Computed values

monoclinic MgBa2B2S6 (space group C2/m)
functional: PET-MAD-S 1.6 (machine-learned potential)
volume per atom: 22.6 Å^3/atom